r²SCAN+U+rVV10 predicts that InVSbF6 (space group P3, no. 143) has a volume of 16 Å³ per atom.